Formula & Symmetry & Case & Theory & Remark & Near-Fermi-level density of states (DOS, window half-width ≈ 0.4 eV) [states/eV per atom] \\
\hline
trigonal NbSSe & P-3m1, no. 164 & point defect W(Nb), on 1 of 8 sublattice sites & GFN1-xTB (tight binding) & doubtful: it relaxed to a cell whose proportions differ from the given one's by over 8% & 0.859 \\
HfTa2WO8 & P-1 & - & optB88-vdW & - & 0.518 \\